Relaxed structures from a DFT study of Ga on P's site at the P core of the 30° Shockley partial in BP (F-43m)

They can include metastable forms and reference structures, such as a clean host or a free molecule. Learned potentials proposed many of the starting structures, and made any amorphous part.

The defect in the dipole's cell (B288GaP287, charge -2), relaxed in r2SCAN:
576
Lattice="17.1489 -15.7539 0.7958 16.2748 15.7539 -0.6512 0 0 12.8304" pbc="T T T"
P 10.006 7.538 -0.249
B 11.878 8.19 -0.157
B 22.994 8.194 -0.197
B 13.817 2.945 -0.051
P 13.772 4.91 -0.103
P 19.335 4.91 -0.083
B 15.625 5.562 -0.083
B 21.172 5.573 -0.126
P 15.609 7.527 -0.095
P 21.156 7.527 -0.134
B 17.461 8.178 -0.09
P 17.47 10.143 -0.068
P 11.894 10.165 -0.137
B 13.768 10.808 -0.077
B 19.32 10.794 -0.084
P 17.543 2.289 -0.015
B 19.377 2.949 -0.04
P 13.815 12.775 -0.013
P 19.356 12.761 -0.031
B 15.688 13.43 0.012
P 10.328 -0.339 0.14
B 12.132 0.31 0.06
B 17.62 0.324 0.064
B 10.349 -2.326 0.241
B 21.468 -2.28 0.211
P 23.418 -5.55 0.36
B 8.585 -5.022 0.368
B 25.288 -4.865 0.448
P 8.556 -3.105 0.385
P 25.292 -2.861 0.407
P 6.721 -5.622 0.471
B 4.921 -2.333 0.588
B 27.209 -2.253 0.729
P 4.979 -0.33 0.743
B 3.174 0.324 0.778
P 32.962 -0.336 0.926
B 31.147 0.334 0.969
P 3.367 2.301 0.955
B 5.27 2.948 1.035
P 27.364 -0.283 1.089
P 5.307 4.916 1.099
B 27.599 3.023 1.228
P 27.619 4.964 1.256
B 7.19 5.548 1.253
B 9.069 8.212 1.322
P 9.171 2.243 1.434
P 25.767 2.395 1.41
P 10.974 4.914 1.421
B 23.934 5.611 1.373
P 23.924 7.551 1.379
B 11.007 2.956 1.483
B 22.141 2.968 1.504
P 16.558 4.904 1.531
P 22.105 4.927 1.465
B 12.83 5.573 1.481
B 18.402 5.558 1.52
P 12.818 7.538 1.464
P 18.384 7.517 1.51
B 14.679 8.187 1.505
B 20.224 8.168 1.482
P 20.226 10.118 1.5
P 14.691 10.152 1.528
B 16.551 10.803 1.546
B 20.404 0.333 1.641
P 14.761 2.286 1.579
P 20.316 2.297 1.564
B 16.604 2.942 1.577
P 16.593 12.768 1.604
B 18.448 13.426 1.596
B 16.824 -12.773 1.746
Ga 7.664 -0.52 1.718
P 13.025 -0.34 1.706
P 18.574 -0.329 1.671
P 24.074 -0.275 1.667
B 14.855 0.321 1.678
B 9.474 0.356 1.701
P 14.967 -13.434 1.753
P 16.868 -10.809 1.805
B 18.729 -10.156 1.823
P 18.745 -8.188 1.846
B 15.035 -7.529 1.841
P 15.018 -5.569 1.83
B 16.864 -4.913 1.82
P 11.277 -2.971 1.838
P 16.82 -2.95 1.773
B 13.107 -2.305 1.784
B 18.664 -2.293 1.771
B 13.186 -10.139 1.852
P 13.19 -8.184 1.869
B 20.608 -7.535 1.887
P 20.6 -5.565 1.87
B 11.317 -4.934 1.882
B 22.461 -4.901 1.929
P 22.429 -2.929 1.862
B 24.281 -2.232 1.921
P 24.353 -8.215 2.028
B 9.5 -7.563 1.967
P 9.489 -5.621 1.971
B 7.641 -2.536 1.984
B 25.761 0.536 1.985
P 26.232 -5.551 2.096
B 5.78 -4.991 2.101
P 5.822 -3.053 2.133
B 28.115 -4.921 2.252
P 28.153 -2.949 2.32
B 5.907 0.349 2.349
B 30.054 -2.313 2.394
P 2.265 -0.34 2.375
B 0.447 0.329 2.419
P 30.241 -0.334 2.559
B 28.463 0.337 2.635
P 6.193 2.255 2.642
P 28.513 2.331 2.776
B 8.125 2.862 2.934
P 8.132 4.862 2.901
B 26.7 5.615 2.881
B 24.839 3.116 2.977
P 24.84 5.016 2.972
B 10.005 5.551 2.989
P 10.005 7.538 2.961
B 23.001 8.181 3.013
P 11.961 2.275 3.135
P 23.056 2.335 3.113
P 13.769 4.907 3.104
P 19.339 4.908 3.123
B 15.622 5.561 3.125
B 21.178 5.57 3.082
P 15.608 7.526 3.113
P 21.158 7.524 3.072
B 11.876 8.191 3.053
B 17.46 8.178 3.117
P 17.47 10.142 3.139
P 11.891 10.168 3.074
B 13.765 10.809 3.134
B 19.32 10.793 3.121
B 23.09 0.355 3.217
P 17.549 2.289 3.191
B 13.811 2.941 3.16
B 19.383 2.947 3.167
P 13.809 12.776 3.2
P 19.359 12.76 3.17
B 15.68 13.43 3.225
P 17.727 -13.44 3.338
P 10.24 -0.356 3.336
P 15.808 -0.332 3.287
P 21.303 -0.316 3.28
B 12.08 0.308 3.311
B 17.639 0.325 3.268
B 14.073 -12.762 3.384
B 19.601 -12.78 3.363
P 14.102 -10.801 3.436
P 19.652 -10.814 3.427
B 15.951 -10.148 3.419
P 15.961 -8.185 3.441
B 17.814 -7.532 3.445
P 17.8 -5.568 3.433
B 14.089 -4.918 3.434
P 14.046 -2.957 3.388
P 19.611 -2.949 3.4
B 10.343 -2.324 3.443
B 15.882 -2.296 3.365
B 21.457 -2.28 3.421
B 21.526 -10.167 3.487
P 10.427 -8.202 3.546
P 21.545 -8.192 3.507
B 12.266 -7.535 3.485
P 12.25 -5.58 3.473
B 19.653 -4.913 3.454
B 23.416 -7.539 3.598
P 23.42 -5.551 3.566
B 8.566 -4.979 3.607
P 8.537 -3.03 3.573
P 25.304 -2.873 3.608
P 6.719 -5.624 3.677
B 25.293 -4.87 3.653
B 4.934 -2.344 3.775
B 27.233 -2.266 3.918
P 5.029 -0.356 3.899
B 25.797 0.531 3.873
B 3.212 0.317 3.995
P 27.475 -0.297 4.187
P 32.938 -0.336 4.157
B 31.119 0.334 4.204
P 3.372 2.301 4.161
B 5.266 2.96 4.231
P 5.305 4.923 4.31
B 27.614 3.028 4.406
P 25.792 2.389 4.476
P 27.625 4.966 4.455
B 7.19 5.55 4.458
B 9.068 8.214 4.531
P 9.114 2.227 4.634
P 10.955 4.893 4.629
B 23.934 5.609 4.607
P 23.925 7.548 4.605
B 10.988 2.917 4.694
B 22.137 2.969 4.722
P 16.561 4.906 4.737
P 22.104 4.927 4.682
B 12.82 5.557 4.688
B 18.405 5.561 4.727
P 12.812 7.528 4.671
P 18.386 7.521 4.716
B 14.676 8.179 4.712
B 20.23 8.173 4.688
P 14.69 10.147 4.735
P 20.229 10.128 4.707
P 24.18 -0.269 4.763
P 14.767 2.286 4.783
P 20.313 2.297 4.78
B 16.608 2.944 4.783
B 16.55 10.799 4.752
P 16.593 12.765 4.808
B 18.448 13.423 4.799
P 13.052 -0.341 4.898
P 18.566 -0.329 4.895
B 14.873 0.322 4.877
B 20.389 0.332 4.871
P 14.961 -13.434 4.967
B 16.82 -12.772 4.959
P 16.866 -10.808 5.014
B 18.728 -10.153 5.031
B 15.036 -7.529 5.049
P 15.019 -5.57 5.038
B 16.864 -4.914 5.028
P 11.286 -2.976 5.035
P 16.82 -2.951 4.982
B 13.115 -2.306 4.987
B 18.662 -2.294 4.982
B 9.277 0.276 4.959
B 13.189 -10.138 5.057
P 13.192 -8.184 5.076
P 18.745 -8.186 5.054
B 20.609 -7.533 5.095
P 20.603 -5.561 5.077
B 11.322 -4.939 5.085
B 22.467 -4.896 5.134
P 22.44 -2.92 5.066
B 24.305 -2.225 5.112
P 24.353 -8.213 5.235
B 9.504 -7.574 5.17
P 9.496 -5.639 5.166
B 7.625 -2.439 5.246
P 26.229 -5.548 5.306
B 5.794 -4.984 5.307
P 5.795 -3.039 5.348
B 28.109 -4.916 5.464
P 28.143 -2.939 5.537
B 30.038 -2.308 5.61
P 7.607 -0.541 5.633
P 2.269 -0.342 5.572
B 0.459 0.33 5.619
B 5.897 0.309 5.551
P 30.154 -0.324 5.794
P 6.184 2.27 5.846
B 28.311 0.36 5.873
P 28.467 2.336 5.988
B 8.121 2.872 6.146
P 8.126 4.87 6.111
B 26.707 5.601 6.089
B 24.901 2.962 6.177
P 24.873 4.934 6.175
B 10.003 5.547 6.198
P 10.004 7.536 6.167
B 22.996 8.191 6.219
P 11.968 2.275 6.338
P 23.082 2.314 6.314
P 13.769 4.907 6.311
P 19.336 4.911 6.332
B 15.624 5.561 6.332
B 21.173 5.573 6.29
P 15.607 7.525 6.32
P 21.156 7.527 6.28
B 11.876 8.188 6.259
B 17.461 8.177 6.325
P 17.467 10.141 6.347
P 11.892 10.164 6.279
B 13.766 10.806 6.339
B 19.317 10.792 6.33
B 23.225 0.359 6.399
P 17.545 2.289 6.4
B 13.817 2.942 6.364
B 19.378 2.95 6.375
P 13.813 12.773 6.403
P 19.341 12.756 6.381
B 15.684 13.43 6.428
P 17.732 -13.439 6.544
P 10.329 -0.367 6.542
P 15.798 -0.332 6.498
P 21.376 -0.318 6.468
B 12.128 0.311 6.483
B 17.625 0.324 6.48
B 14.051 -12.769 6.595
B 19.604 -12.778 6.568
P 14.094 -10.804 6.645
P 19.652 -10.812 6.634
B 15.947 -10.151 6.627
P 15.96 -8.186 6.649
P 17.802 -5.567 6.641
B 14.087 -4.92 6.642
P 14.044 -2.958 6.597
P 19.617 -2.945 6.606
B 10.366 -2.345 6.648
B 15.88 -2.297 6.574
B 21.468 -2.281 6.626
B 21.526 -10.163 6.697
P 21.544 -8.19 6.717
B 12.265 -7.539 6.693
B 17.814 -7.532 6.654
P 12.248 -5.582 6.683
B 19.657 -4.911 6.661
P 10.425 -8.208 6.755
B 23.416 -7.538 6.806
P 23.418 -5.549 6.775
B 8.581 -5.029 6.791
P 8.576 -3.114 6.78
P 25.291 -2.861 6.822
P 6.72 -5.626 6.883
B 25.288 -4.864 6.864
B 4.906 -2.347 6.989
B 27.208 -2.253 7.144
P 4.956 -0.351 7.127
B 3.167 0.33 7.206
P 32.95 -0.336 7.345
B 31.139 0.335 7.387
P 3.362 2.308 7.374
B 5.266 2.948 7.449
P 27.363 -0.283 7.504
P 5.304 4.92 7.517
B 27.6 3.021 7.643
P 27.621 4.961 7.672
B 7.188 5.55 7.67
B 9.068 8.211 7.737
P 9.142 2.237 7.839
P 25.768 2.394 7.826
P 10.961 4.899 7.836
B 23.935 5.609 7.788
P 23.925 7.55 7.795
B 11.002 2.926 7.9
B 22.142 2.968 7.92
P 16.56 4.907 7.946
P 22.106 4.927 7.881
B 12.824 5.56 7.895
B 18.405 5.562 7.935
P 12.813 7.531 7.879
P 18.387 7.522 7.925
B 14.676 8.182 7.92
B 20.232 8.176 7.896
P 14.689 10.149 7.944
P 20.233 10.131 7.914
P 7.671 -0.544 8.012
P 14.763 2.286 7.993
P 20.318 2.297 7.979
B 16.606 2.944 7.991
B 16.55 10.801 7.961
P 16.59 12.767 8.019
B 18.445 13.425 8.013
P 13.031 -0.342 8.118
P 18.578 -0.329 8.086
P 24.074 -0.275 8.083
B 9.386 0.287 8.116
B 14.86 0.322 8.09
B 20.407 0.333 8.056
P 14.965 -13.434 8.169
B 16.821 -12.771 8.162
P 16.867 -10.807 8.221
B 18.728 -10.154 8.239
P 15.02 -5.57 8.246
B 16.865 -4.914 8.235
P 16.822 -2.951 8.189
B 13.112 -2.307 8.198
B 18.665 -2.293 8.186
B 13.186 -10.14 8.268
P 13.191 -8.185 8.285
P 18.744 -8.187 8.263
B 15.036 -7.53 8.257
B 20.607 -7.533 8.305
P 20.6 -5.563 8.287
B 11.321 -4.939 8.296
B 22.461 -4.901 8.345
P 11.286 -2.978 8.257
P 22.429 -2.929 8.278
B 24.281 -2.233 8.337
P 24.352 -8.213 8.444
B 9.502 -7.568 8.379
P 9.492 -5.627 8.385
B 7.652 -2.442 8.375
B 25.761 0.535 8.402
P 26.231 -5.551 8.511
B 5.801 -4.979 8.512
P 5.81 -3.032 8.546
B 28.114 -4.922 8.667
P 28.152 -2.949 8.735
B 6.021 0.291 8.703
B 30.053 -2.314 8.81
P 2.257 -0.34 8.791
B 0.44 0.331 8.833
P 30.237 -0.334 8.976
P 6.215 2.255 9.047
B 28.46 0.337 9.052
P 28.512 2.331 9.192
P 8.133 4.866 9.317
B 26.701 5.614 9.295
B 8.136 2.864 9.356
B 24.839 3.115 9.393
P 24.84 5.016 9.387
B 10.005 5.547 9.406
P 10.004 7.537 9.375
B 23.002 8.184 9.427
P 23.056 2.335 9.528
P 13.768 4.907 9.519
P 19.34 4.91 9.538
B 15.623 5.561 9.54
B 21.179 5.572 9.496
P 15.608 7.526 9.528
P 21.16 7.527 9.488
B 11.876 8.19 9.468
B 17.462 8.179 9.532
P 11.89 10.167 9.489
B 13.765 10.808 9.55
B 19.324 10.797 9.537
B 23.09 0.355 9.633
P 11.962 2.275 9.552
P 17.55 2.289 9.606
B 13.813 2.941 9.573
B 19.384 2.948 9.581
P 17.472 10.144 9.554
P 13.808 12.776 9.616
P 19.36 12.762 9.587
B 15.68 13.43 9.641
P 15.811 -0.331 9.7
P 21.303 -0.316 9.696
B 12.077 0.311 9.705
B 17.642 0.325 9.681
P 17.725 -13.439 9.754
B 14.071 -12.762 9.8
B 19.599 -12.778 9.781
P 19.65 -10.813 9.844
B 15.95 -10.148 9.835
P 17.8 -5.567 9.849
B 14.089 -4.918 9.848
P 14.046 -2.957 9.806
P 19.611 -2.948 9.816
B 15.883 -2.296 9.78
B 21.457 -2.279 9.837
P 10.245 -0.366 9.773
P 14.101 -10.801 9.852
B 21.526 -10.169 9.906
P 15.961 -8.185 9.857
P 21.545 -8.192 9.924
B 12.266 -7.535 9.9
B 17.814 -7.531 9.862
P 12.251 -5.58 9.892
B 19.653 -4.912 9.87
B 10.351 -2.329 9.86
P 10.428 -8.203 9.96
B 23.416 -7.539 10.014
P 23.42 -5.551 9.982
B 8.563 -4.969 9.998
P 8.54 -3.013 10
P 25.303 -2.873 10.023
P 6.721 -5.619 10.094
B 25.293 -4.87 10.068
B 4.938 -2.343 10.198
B 27.232 -2.266 10.334
P 5.065 -0.362 10.317
B 25.797 0.531 10.289
B 3.233 0.319 10.379
P 27.474 -0.298 10.604
P 32.937 -0.336 10.572
B 31.118 0.334 10.618
P 3.376 2.299 10.574
B 5.276 2.934 10.654
P 5.311 4.911 10.721
B 27.614 3.029 10.822
P 25.792 2.389 10.891
P 27.624 4.967 10.871
B 7.193 5.546 10.877
B 9.068 8.213 10.946
P 10.959 4.895 11.046
B 23.934 5.611 11.022
P 23.924 7.552 11.02
P 9.125 2.225 11.057
B 10.992 2.922 11.111
B 22.136 2.969 11.137
P 22.104 4.928 11.097
B 12.823 5.559 11.103
B 18.406 5.562 11.141
P 12.813 7.53 11.086
P 18.387 7.522 11.131
B 14.677 8.181 11.127
B 20.231 8.176 11.103
P 14.691 10.148 11.15
P 20.233 10.131 11.124
P 24.179 -0.269 11.179
P 14.766 2.287 11.198
P 20.313 2.297 11.195
B 16.607 2.944 11.197
P 16.561 4.907 11.152
B 16.553 10.8 11.167
P 16.597 12.766 11.224
B 18.455 13.424 11.217
P 13.048 -0.338 11.309
P 18.565 -0.329 11.31
B 14.87 0.323 11.283
B 20.388 0.333 11.287
P 14.96 -13.434 11.383
B 16.818 -12.772 11.375
P 16.865 -10.807 11.43
B 18.727 -10.153 11.448
B 16.863 -4.913 11.444
P 16.819 -2.95 11.398
B 13.111 -2.304 11.401
B 18.661 -2.293 11.397
B 9.293 0.28 11.364
B 13.188 -10.137 11.472
P 13.191 -8.183 11.493
P 18.745 -8.186 11.47
B 15.035 -7.528 11.465
B 20.609 -7.532 11.511
P 15.018 -5.569 11.454
P 20.603 -5.561 11.493
B 11.319 -4.934 11.5
B 22.467 -4.896 11.55
P 11.28 -2.97 11.466
P 22.44 -2.92 11.481
B 24.305 -2.225 11.527
B 9.502 -7.567 11.575
P 9.492 -5.627 11.576
P 24.353 -8.215 11.651
P 26.229 -5.549 11.721
B 5.796 -4.975 11.725
B 7.635 -2.428 11.655
P 5.808 -3.028 11.773
B 28.109 -4.916 11.879
P 28.143 -2.939 11.952
B 30.039 -2.308 12.025
P 7.647 -0.535 12.024
P 2.288 -0.342 11.977
B 0.471 0.329 12.022
B 5.93 0.303 11.969
P 30.155 -0.324 12.21
B 28.312 0.36 12.288
P 6.202 2.257 12.271
P 28.468 2.337 12.403
P 8.133 4.864 12.529
B 26.705 5.606 12.503
B 8.134 2.867 12.574
B 24.901 2.963 12.592
P 24.872 4.936 12.59
B 10.007 5.551 12.614
P 23.081 2.315 12.729
B 23.224 0.359 12.814
P 11.97 2.278 12.758
P 15.791 -0.332 12.913
P 21.375 -0.318 12.883
P 17.736 -13.44 12.956
B 14.051 -12.768 13.01
B 19.607 -12.781 12.984
P 19.654 -10.815 13.048
B 15.947 -10.15 13.043
P 14.04 -2.955 13.014
P 19.616 -2.945 13.021
B 15.877 -2.297 12.989
P 14.094 -10.804 13.06
B 21.528 -10.169 13.11
P 15.959 -8.186 13.064
P 21.546 -8.193 13.129
B 12.263 -7.536 13.108
B 17.814 -7.532 13.069
P 12.245 -5.579 13.099
P 17.802 -5.567 13.056
B 14.084 -4.917 13.057
B 19.656 -4.911 13.076
P 10.422 -8.2 13.168
B 23.417 -7.54 13.221
